Calculated properties

## hydrolytic transition state of the Zr-O bond of cluster Zr(OH)$_3$-OZr(OH)$_3$ (ZrO$_2$ model) in water, 6 further explicit waters, in pure water, hydrolysis; at this point: Zr-O breaks
ωB97M-V/SMD//B3LYP-D4 results
Wiberg bond index of the Zr–O bond to the leaving group: 0.05
IAO partial charge of the central Zr: 1.79 e
IAO partial charge of the leaving oxygen atom: -0.72 e